DFT results

formula	symmetry	method	formation energy [eV/atom]
CaZnSbH	P3m1	r²SCAN	-0.65
Li2HfTiPd2In2	P-4m2	r²SCAN	-0.54
Sr2LaCu9	R-3m	r²SCAN	-0.02
Tl2Ba(SeO3)2	R-3m	r2SCAN+rVV10	-1.36
CoC2N4H2	Pnnm	r²SCAN	0.06
cesium silver silicide (Cs3AgSi4)	Pmmn	r²SCAN	-0.14
ullmannite-type BiIrSe	-	r²SCAN	-0.32
Co-Ir-Sn compound CoIrSn4	P4/mmm	r²SCAN	-0.11
Fe-Ir compound Fe3Ir	R-3m	r²SCAN	-0.11
magnesium manganese bromide (Mg3MnBr8)	R-3m	r2SCAN+U+rVV10	-1.60
Fr2FeSe2	Ibam	r2SCAN+rVV10	-1.00
CuFeRhS4	P4122	r²SCAN	-0.52